Calculated properties

Compound	Symmetry	System	Method	Vacuum work function [eV]
La2Te3Th	Immm	(001)-oriented surface	r2SCAN+rVV10	2.88
Ca2Ir2Si	C2/c	(110)-oriented surface	r2SCAN	2.75